## substitutional Sb on the Ru site in amorphous Ru<sub>80</sub>P<sub>20</sub>, averaged over sites
RPBE on r²SCAN geometries results
remark: not checked against measurements; a learned potential made the glass; some hops end in hardly any well; sites were chosen for an easy hop of the host's atom
barrier to hop into a neighbouring Ru vacancy: 0.55 eV

## substitutional Nb on the Ru site in amorphous Ru<sub>50</sub>Zr<sub>50</sub>, averaged over sites
r2SCAN results
remark: not checked against measurements; a learned potential made the glass; sites were chosen for an easy hop of the host's atom
barrier to hop into a neighbouring Ru vacancy: 1.26 eV

## substitutional Bi on the Ru site in amorphous Ru<sub>80</sub>P<sub>20</sub>, averaged over sites
r2SCAN results
remark: not checked against measurements; a learned potential made the glass; some hops end in hardly any well; only 2 sites gave a value; sites were chosen for an easy hop of the host's atom
barrier to hop into a neighbouring Ru vacancy: 0.48 eV